Task: estimate the SCAN+rVV10 result for a neutral native K interstitial (Kᵢ) in K₃CuC₄N₄ (R3c, No. 161) (48-atom simulation cell, with respect to the elemental phases) (remark: doubtful: it includes the strain energy of another functional's geometry).
Answer: E_form 1.4 eV

Task: estimate the r2SCAN+D3(BJ)-ATM result for a neutral Hf vacancy (site 1 of 2) in Hf4GaC2Se (P-6m2) (32-atom cell, from the pure elements).
Answer: E_form 4.1 eV

Task: estimate the r2SCAN+rVV10 result for a neutral Si-on-Sn antisite defect (SiSn) in SnGe₁₄Si (P3m1, No. 156) (64-atom simulation cell, with respect to the elemental phases) (remark: doubtful: it includes the strain energy of another functional's geometry).
Answer: E_form -0.3 eV

Task: estimate the HSE06 hybrid DFT result for a neutral In vacancy (site 1 of 2) in In3GaN4 (P-4m2) (32-atom cell, from the pure elements) (remark: doubtful: it includes the strain energy of another functional's geometry).
Answer: E_form 6.1 eV

Q: What does HSE06 hybrid DFT give for a neutral Pt vacancy (site 3 of 4) in NbPt9Zn2 (P4/mmm) (24-atom cell, from the pure elements) (remark: doubtful: it includes the strain energy of another functional's geometry)?
A: The E_form is 2.0 eV.

Task: estimate the r2SCAN meta-GGA result for a neutral vacancy on the Ba sublattice (VBa) (site 2 of 2) in Ba₆Pt₂PdAu (R3, No. 146) (30-atom simulation cell, with respect to the elemental phases).
Answer: E_form 2.5 eV

Task: estimate the PET-OMat-S (machine-learned potential) result for a neutral vacancy on the Se sublattice (v_Se) (next to 1 Fe, 1 Ga and 2 V) in V₃FeGaSe₈ (R3m, No. 160) (26-atom simulation cell, with respect to the elemental phases).
Answer: E_form 2.1 eV

Q: What does HSE06 hybrid DFT give for a neutral vacancy on the Ba sublattice (VBa) in Ba₂ScPd₄Sb₃ (P4̄m2, No. 115) (30-atom simulation cell, with respect to the elemental phases) (remark: doubtful: it includes the strain energy of another functional's geometry)?
A: The E_form is 3.5 eV.

Task: estimate the r2SCAN meta-GGA result for a neutral Zn-on-Mg antisite defect (ZnMg) in Mg₂CoZn₃ (R3̄m, No. 166) (24-atom simulation cell, with respect to the elemental phases) (remark: doubtful).
Answer: E_form 0.5 eV

Q: What does HSE06 hybrid DFT give for a neutral Pd vacancy in Rb2PdF3Br (Amm2) (28-atom cell, from the pure elements)?
A: The E_form is 3.9 eV.

Q: What does GAM give for a neutral vacancy on the S sublattice (VS) (next to 4 Cd) in Cd₇HgS₂Se₆ (P3m1, No. 156) (32-atom simulation cell, with respect to the elemental phases) (remark: doubtful: it includes the strain energy of another functional's geometry)?
A: The E_form is 2.0 eV.

Q: What does PET-OMat-S (machine-learned potential) give for a neutral vacancy on the As sublattice (VAs) in CdSiAs₂ (P4̄m2, No. 115) (32-atom simulation cell, with respect to the elemental phases)?
A: The E_form is 0.9 eV.